First-principles data

Ga1 Mn3 Pt4 (I4/mmm, No. 139) was studied in r2SCAN + spin-orbit coupling, where its MAE density equals 4.17 MJ/m³ and its magnetocrystalline anisotropy energy equals 1.0 meV per magnetic atom.